Ag2CuSiTe4 (I-42m, #121), ε = +3% along [001], all other strain components zero | DFT (PBEsol) | average DOS within approximately ±0.2 eV of the Fermi level: 0.463 states/eV per atom | energy difference ΔE with respect to the unstrained lattice: 5.841 meV atom⁻¹ | uniaxial stress (tension positive): 2.216 GPa
ordered HfSn0.5Si0.5O4 (I-4m2, #119) | WC (remark: doubtful) | direction-averaged hole mass mh (harmonic mean): 3.562 m₀
Na2ClBr (R-3m) | DFT (PBEsol) | calculated band gap: 4.15 eV
ordered AlP0.5As0.5 (Pmc21, #26), +1.5% [100] uniaxial strain | DFT (r2SCAN) | frequency of the lowest Γ-point optical mode (negative values denote imaginary frequencies): 81.38 cm^-1 | average κL at 300 K: 48.17 W/mK | average lattice thermal conductivity of the isotopically pure crystal at 300 K: 48.17 W/mK